First-principles data

When the Bi(Te) defect in Cs2TeO3 (space group P3) (site fraction 1/6) is calculated with mTASK, the cell spin magnetic moment is 0.998 μB and the largest local magnetic moment (spin contribution) is 0.267 μB. We ran BEEF-vdW on the neutral Mg(Cd) defect (site 1 of 3) in ZnCd6MgS8 (space group P-42m) (32-atom supercell, elemental reference states) and found that its ΔEf is -1.65 eV. When the Ga(Ge) defect (6-fold site) in Ni3Ge2 (space group P2/c) (site fraction 1/12) is calculated with MS-PBEl, the electronic DOS in a window of about ±0.4 eV centered on the Fermi energy is 0.491 states/eV per atom. We ran r²SCAN on the Ag(Fe) defect (site 1 of 6) in Ni3CoFe6 (space group P4mm) (16.7% Ag-doped) (remark: doubtful: the cells may differ in a second way, such as a distortion that only some of them made, so their differences needn't come from the stated change) and found that its electronic DOS in a window of about ±0.4 eV centered on the Fermi energy is 0.733 states/eV per atom and its spin polarization near the Fermi level is -61.74 %. When the neutral As(Ga) defect (site 4 of 6) in Ga3P2As (space group P3m1) (48-atom supercell, elemental reference states) is calculated with GGA-PBEsol, the ΔEf is 2.12 eV. We ran LDA on Ca substituting for Mg (site 2 of 2) in Mg2ZnWO6 (space group R3) (1 in 8) and found that its theoretical widest gap in the density of states around EF is 2.928 eV and its theoretical HOMO-LUMO gap is 2.928 eV. When the (100) surface of Pt2Co (space group I4/mmm) (6.7 Å thick) is calculated with HSE, the theoretical electronic band gap is 0.00 eV. When Ga substituting for Sn (site 1 of 2) in Ni6AuIn3Sn2 (space group Pmm2) (1 in 4) is calculated with r²SCAN, the lattice parameter a is 4.300 Å, the unit-cell edge length b is 5.160 Å, the cell parameter along the c axis is 8.953 Å, the ⟨dNN⟩ (dopant site, 6-fold coordination) is 2.568 Å and the change in average atomic volume is -1.510 %. We ran r²SCAN on the (10-11) surface of Co2Ir3 (space group R-3m) (9.2 Å thick) and found that its mean distance to the closest neighbouring atom is 2.515 Å, its film thickness (nucleus to nucleus) is 8.118 Å and its min. internuclear distance is 2.425 Å. We ran MS-B86bl on Ag2Cu2Al (space group P3m1) (remark: doubtful: it includes the strain energy of another functional's geometry) and found that its ΔHf is 0.01 eV per atom. When the (010) surface of Al4PAsSb2 (space group Cm) (4.1 Å thick) is calculated with HSE, the theoretical lowest direct band-gap energy E_dir is 2.529 eV. When an ultrathin sheet of VTeI (space group P21/m) (2-layer-thick film) is calculated with rev-vdW-DF2, the IP is 4.96 eV. When ZnRh5W4 (space group P4/mmm) is calculated with r2SCAN+SOC, the electronic DOS in a window of about ±0.2 eV centered on the Fermi energy is 0.447 states/eV per atom. We ran GGA-PBEsol on H substituting for O (next to 4 Al) in MgAl2O4 (space group Cmcm) (1 in 40) and found that its theoretical widest gap in the density of states around EF is 4.184 eV and its theoretical HOMO-LUMO gap is 0.807 eV. When ScHfCu (space group I4mm) is calculated with r²SCAN, the electronic DOS in a window of about ±0.2 eV centered on the Fermi energy is 1.330 states/eV per atom and the Fermi velocity averaged over the Fermi surface is 2.284 10⁵ m/s. When the neutral Cu(La) defect in InCu2LaO4 (space group P-3m1) (32-atom supercell) is calculated with HSE, the mean radial shift ⟨Δr⟩ of the defect's first neighbours (negative if inward) is -0.239 Å and the maximum host-atom displacement is 0.242 Å. When a neutral As-on-Ga antisite (site 4 of 4) in Ga4Al3P2As5 (space group Cm) (42-atom cell, from the pure elements) is calculated with GGA-PBEsol, the ΔEf is 2.06 eV. We ran r2SCAN+rVV10+SOC on Pd3La2MgAs4 (space group C222) and found that its electronic DOS in a window of about ±0.4 eV centered on the Fermi energy is 0.316 states/eV per atom. We ran r²SCAN on the (010) surface of SnCo2Ge (space group P21/c) (9.4 Å thick) and found that its electronic DOS in a window of about ±0.2 eV centered on the Fermi energy is 0.658 states/eV per atom. When the neutral V(Te) defect (next to 2 Cd and 2 Hg) in Hg4CdSe3Te2 (space group Cm) (30-atom supercell) is calculated with MS0, the theoretical widest gap in the density of states around EF is 0.288 eV and the theoretical HOMO-LUMO gap is 0.288 eV. When the (100) surface of Ta3Pd (space group Cmmm) (6.9 Å film) is calculated with r²SCAN, the WF is 4.09 eV. We ran PET-OMat-S (machine-learned potential) on the Zn(Cr) defect (4-fold site) in Cr5CuSe8 (space group I-4m2) (site fraction 1/10) and found that its substitution energy E_sub is -1.04 eV. We ran r²SCAN on Re substituting for Mg in wurtzite MgSe (space group P63mc) (1 in 36) (remark: doubtful: two programs disagree under PBEsol) and found that its cell spin magnetic moment is 1 μB and its largest local magnetic moment (spin contribution) is 0.582 μB. When a neutral Ni-on-Pt antisite in PtNiCu6 (space group C2/m) (32-atom cell, from the pure elements) is calculated with HSE (remark: doubtful: it includes the strain energy of another functional's geometry), the ΔEf is 0.80 eV. When the neutral Sc(Ir) defect (site 1 of 2) in GaIr4Sc5 (space group P4/mmm) (40-atom supercell) is calculated with GGA-PBEsol (remark: doubtful), the cell spin magnetic moment is 0.096 μB. When the (10-10) surface of In6PtSr2 (space group P-3m1) (22.8 Å thick) is calculated with GGA-PBEsol, the surface formation energy is 0.59 J/m^2. We ran PBEsol+DMFT on the (10-11) surface of Mn3Ge (space group P63/mmc) (9.0 Å thick) and found that its maximum long-time d-shell magnetic moment in the paramagnetic phase is 3.103 μB and its largest equal-time local magnetic moment of any d shell is 3.365 μB. We ran r²SCAN on the neutral V(Co) defect (6-fold site) in NiCo5Se8 (space group I-4m2) (28-atom supercell, elemental reference states) and found that its ΔEf is 1.60 eV. We ran r2SCAN0 on CdBa2PoO6 (space group Fm-3m) (remark: doubtful) and found that its theoretical widest gap in the density of states around EF is 2.235 eV. We ran vdW-DF-cx on the (100) surface of Ni2YSiP (space group I4mm) (7.7 Å thick) and found that its electronic DOS in a window of about ±0.2 eV centered on the Fermi energy is 0.642 states/eV per atom. We ran BEEF-vdW on the (10-10) surface of BiAgCa (space group P63mc) (12.5 Å thick) (remark: doubtful: it includes the strain energy of another functional's geometry) and found that its surface formation energy is 0.68 J/m^2. When the (10-10) surface of Ga2Ni3Mn (space group P-3m1) (10.5 Å thick) is calculated with r²SCAN, the theoretical electronic band gap is 0.00 eV.